Calculated properties

Task: estimate the DFT (PBEsol) result for AuZn2 (I4/mmm).
Answer: lattice parameter a 3.301 Å, unit-cell edge length c 8.244 Å, density 12.12 g/cm³, average nearest-neighbor distance 2.699 Å, minimum first-shell distance around Au 2.719 Å and first-shell Au bond distance (max.) 2.728 Å

Q: What does r2SCAN meta-GGA give for zinc-blende CdTe (F-43m) (+1.2% uniaxial strain along [111])?
A: The lattice parameter a is 6.570 Å, the density is 5.623 g/cm³, the average nearest-neighbor distance is 2.843 Å, the minimum first-shell distance around Te is 2.843 Å, the first-shell Te bond distance (max.) is 2.851 Å and the average transverse strain is -0.343 %.
Experiment gives unstrained CdTe (cubic, F-43m) a = 6.481 Å. Experiment gives unstrained CdTe (sphalerite, F-43m) a density of 5.8569 g/cm³ (298 K, X-ray density).

Q: What does DFT (PBEsol) give for monoclinic La1 Nb1 O8 Ta1 Y1 (P2) (biaxial ε_∥ = -0.75%, (001) plane)?
A: The lattice parameter a is 5.149 Å, the lattice constant b is 5.506 Å, the unit-cell edge length c is 5.404 Å, the density is 6.870 g/cm³, the average nearest-neighbor distance is 1.984 Å and the minimum first-shell distance around La is 2.392 Å.

Task: estimate the DFT (PBEsol) result for MnFePtPd (Pmmm) (at 10 GPa).
Answer: lattice parameter a 3.622 Å, lattice constant b 3.767 Å, unit-cell edge length c 3.780 Å, density 13.27 g/cm³, average nearest-neighbor distance 2.613 Å and minimum first-shell distance around Fe 2.613 Å

Q: What does r2SCAN meta-GGA give for monoclinic N7 Ti4 V3 (C2/m) (uniaxial strain ε = +1% along [100])?
A: The lattice parameter a is 9.850 Å, the lattice constant b is 2.943 Å, the unit-cell edge length c is 8.943 Å, the density is 5.692 g/cm³, the average nearest-neighbor distance is 2.057 Å and the minimum first-shell distance around N is 2.014 Å.

Q: What does DFT (PBEsol) give for cubic Hg4 Pt1 (Im-3m)?
A: The lattice parameter a is 6.245 Å, the density is 13.60 g/cm³ and the average nearest-neighbor distance is 2.704 Å.
In the lab, Hg4 Pt1 (Im-3m) shows a = 6.181 Å (Hg4 Pt1 type, body-centered cubic).

Q: What does PBE+U give for hexagonal Cs2 Mn1 O9 Sn3 (P6₃/mmc)?
A: The lattice parameter a is 7.279 Å and the unit-cell edge length c is 10.35 Å.

Q: What does PBE+U give for triclinic B6 Cr4 O15 (P1)?
A: The lattice parameter a is 6.703 Å, the lattice constant b is 7.298 Å and the unit-cell edge length c is 7.298 Å.